DFT results

The point defect Pb_Sn in TiSnTaSe6 (P3m1) (1 out of 4) was studied in rVV10, where its electronic density of states near the Fermi level (within about 0.4 eV) equals 0.452 states/eV per atom.
BaPt2In (P63/mmc) was studied in WC (remark: doubtful), where its electronic density of states near the Fermi level (within about 0.4 eV) equals 0.407 states/eV per atom.
Si11C (P-4m2) was studied in HSE06, where its electronic density of states near the Fermi level (within about 0.4 eV) equals 0.019 states/eV per atom.
Within HSE06, Y3NiSn5 (P31m) is found to have an electronic density of states near the Fermi level (within about 0.4 eV) of 0.472 states/eV per atom.
CuSn4 (Ccce) was studied in revTPSS, where its electronic density of states near the Fermi level (within about 0.4 eV) equals 0.437 states/eV per atom.
Ti6FeIn2 (P-62m) was studied in WC, where its electronic density of states near the Fermi level (within about 0.4 eV) equals 1.238 states/eV per atom.
Pd5Ag2 (C2/c) was studied in rev-vdW-DF2, where its electronic density of states near the Fermi level (within about 0.4 eV) equals 1.326 states/eV per atom.
Ca6AgGa5 (Cmmm) was studied in r²SCAN, where its electronic density of states near the Fermi level (within about 0.4 eV) equals 0.446 states/eV per atom.